Calculated properties

| Crystal | Space group | Case | Method | Remark | Result |
|---|---|---|---|---|---|
| orthorhombic HfO₂ | Pca2₁, #29 | O–O complex (Oᵢ–Oᵢ), charge +1, spin 1/2, about C1 symmetry, nucleus: O with 1 O at 1.43 Å and 2 Hf at 2.07 to 2.11 Å, part of the defect, 2.54 Å from the atom with the most spin | HSE | this charge is never the stable one; the electron may be partly the host's own | isotropic hyperfine interaction with the oxygen-17 nucleus -0.22 MHz; ¹⁷O anisotropic HFCC A_aniso (A∥ = A_iso + 2A_aniso) -4.02 MHz; CQ(¹⁷O) -17.9 MHz; asymmetry parameter η 0.31; N↑ − N↓ in the atom's Voronoi cell 0.016 electrons; site-projected net spin of p character (PAW sphere) 0.016 electrons |
| theta-Al₂O₃ | - | Si–H complex (Si(Al)–Hᵢ), charge +1, spin 1/2, on the Al site with 4 O at a mean 1.77 Å, about C1 symmetry, nucleus: O with 1 Si at 1.66 Å and 2 Al at 1.81 to 1.91 Å, 2.47 Å from the atom with the most spin | r2SCAN on HSE06 geometries | this charge is never the stable one; in a test radical the isotropic part was over 25% off the all-electron value | isotropic hyperfine interaction with the oxygen-17 nucleus -43.8 MHz; ¹⁷O anisotropic HFCC A_aniso (A∥ = A_iso + 2A_aniso) -8.84 MHz |